Computed values

| formula | case | functional | remark | result |
|---|---|---|---|---|
| H3PO4-promoted aqueous hydrolysis of the Si-Si bond of SiH(SiH3)F-SiH3 (Si cluster model) | 3 further explicit waters, etchant at 1 mol/L, an alternative to the lowest path found, associative path | ωB97M-V/SMD//B3LYP-D4 | this method missed its lab check | ΔG‡ at 25 °C (maximum rise in G from the reactants or any prior minimum) 106.0 kJ mol⁻¹ |
| wet-etch step in which aqueous NH2O⁻ breaks the Si-H bond of the silicon model cluster Si(SiH3)2(OH)-H | 3 further explicit waters, etchant at 1 mol/L, associative path | LC-ωPBE-D3(BJ)/SMD//B3LYP-D4 | this method missed its lab check | ΔG‡ at 25 °C (maximum rise in G from the reactants or any prior minimum) 56.2 kJ mol⁻¹; log10 of the reaction rate per bond in 1/s from the Eyring equation at 25 °C with 1 M etchant 2.9 |
| breaking of the Ge-O bond in a cluster model of GeO2, Ge(OGeH3)(OH)2-OGeH3, on reaction with HF2⁻ in the aqueous phase | 3 further explicit waters, etchant at 1 mol/L, associative path | r2SCAN-D4/SMD//B3LYP-D4 | this method missed its lab check | ΔG‡ at 25 °C (maximum rise in G from the reactants or any prior minimum) 25.4 kJ mol⁻¹; log10 of the reaction rate per bond in 1/s from the Eyring equation at 25 °C with 1 M etchant 8.3 |
| OH⁻-mediated aqueous cleavage, with N(CH3)4⁺, of the Si-Si bond of SiF2-Si on a cage edge, in a ten-atom silicon cluster model capped with H mimicking a (100) face | 3 further explicit waters, etchant at 1 mol/L, its parts already together, associative path | PBE0-D3(BJ)/SMD//B3LYP-D4 | this method missed its lab check; rough, as its top isn't a saddle | ΔG‡ at 25 °C (maximum rise in G from the reactants or any prior minimum) 40.8 kJ mol⁻¹; log10 of the Eyring rate constant per bond (s⁻¹) at 25 °C and 1 M preassociated etchant 5.6 |
| the aqueous cleavage of the Si-O bond of Si(OH)F2-OSiH3 (a cluster model of SiO2) by acid hydrolysis with H3O⁺ | 6 further explicit waters, etchant at 1 mol/L, associative path | ωB97M-V/SMD//B3LYP-D4 | this method missed its lab check; probably too high, as the hydronium must stay beside the bond | ΔG‡ at 25 °C (maximum rise in G from the reactants or any prior minimum) 59.9 kJ mol⁻¹; log10 of the reaction rate per bond in 1/s from the Eyring equation at 25 °C with 1 M etchant 2.3; Eyring log(k2/M⁻¹ s⁻¹) per bond at 25 °C and infinite dilution 2.3 |
| NH3-assisted hydrolysis of the Si–O bond in Si(OH)3–OPO(OH)2 (PSG cluster model) in aqueous solution | 3 further explicit waters, etchant at 1 mol/L, an alternative to the lowest path found, associative path | PBE0-D3(BJ)/SMD//B3LYP-D4 | this method missed its lab check | ΔG‡ at 25 °C (maximum rise in G from the reactants or any prior minimum) 54.4 kJ mol⁻¹ |
| the aqueous cleavage of the W-O bond of WO2(OH)-OWO2OH (a cluster model of WO3) by H2PO4⁻ | 3 further explicit waters, etchant at 1 mol/L, an alternative to the lowest path found, a path on which the metal first binds the new group | LC-ωPBE-D3(BJ)/SMD//B3LYP-D4 | this method missed its lab check; the metal has fewer neighbors than in many solids, so may react far more easily than its film; the metal may hold too few waters; ωB97M-V's barriers on metals are below measured ones; forms with a further bridge, which can be much lower, were left out | ΔG‡ at 25 °C (maximum rise in G from the reactants or any prior minimum) 44.0 kJ mol⁻¹ |
| aqueous-phase Si-N cleavage by HF + HCl in Si(NHSiH3)(NH2)2-NHSiH3 (SiN cluster model) | 3 further explicit waters, etchant at 1 mol/L, its parts already together, an alternative to the lowest path found, associative path | PBE0-D3(BJ)/SMD//B3LYP-D4 | this method missed its lab check; ωB97M-V's Si-N barriers are far below those from measured etch rates | ΔG‡ at 25 °C (maximum rise in G from the reactants or any prior minimum) 36.7 kJ mol⁻¹ |
| aqueous cleavage of the Si-O bond of Si(C6H5)(OH)2-OSiH3 (a cluster model of a low-k film or a silane's monolayer) by HF with H3O⁺ | 3 further explicit waters, etchant at 1 mol/L, its parts already together, an alternative to the lowest path found, associative path | ωB97M-V/SMD//B3LYP-D4 | this method missed its lab check | ΔG‡ at 25 °C (maximum rise in G from the reactants or any prior minimum) 62.5 kJ mol⁻¹ |
| the aqueous cleavage of the Si-O bond of Si(OH)F2-OH by two HF | 3 further explicit waters, etchant at 1 mol/L, its parts already together, associative path | LC-ωPBE-D3(BJ)/SMD//B3LYP-D4 | this method missed its lab check | ΔG‡ at 25 °C (maximum rise in G from the reactants or any prior minimum) 44.2 kJ mol⁻¹; log10 of the Eyring rate constant per bond (s⁻¹) at 25 °C and 1 M preassociated etchant 5.1 |
| water-induced In–O bond scission in aqueous InCl2(H2O)-OIn(OH)2(H2O) (a molecular model of In2O3) | 3 further explicit waters, in pure water, hydrolysis | r2SCAN-D4/SMD//B3LYP-D4 | this method missed its lab check; the metal has fewer neighbors than in many solids, so may react far more easily than its film; the metal may hold too few waters; ωB97M-V's barriers on metals are below measured ones; forms with a further bridge, which can be much lower, were left out | ΔG‡ at 25 °C (maximum rise in G from the reactants or any prior minimum) 35.9 kJ mol⁻¹; base-10 logarithm of the per-bond Eyring rate (s⁻¹) in neat water at 25 °C 6.5 |
| the aqueous cleavage of the Si-O bond of Si(CH3)2(OH)-OH (a cluster model of a low-k organosilicate) by acid hydrolysis with H3O⁺ | 3 further explicit waters, etchant at 1 mol/L, associative path | DLPNO-CCSD(T)/CBS//B3LYP-D4 plus ωB97M-V/SMD solvation | this method missed its lab check; probably too high, as the hydronium must stay beside the bond | ΔG‡ at 25 °C (maximum rise in G from the reactants or any prior minimum) 79.8 kJ mol⁻¹; log10 of the reaction rate per bond in 1/s from the Eyring equation at 25 °C with 1 M etchant -1.2 |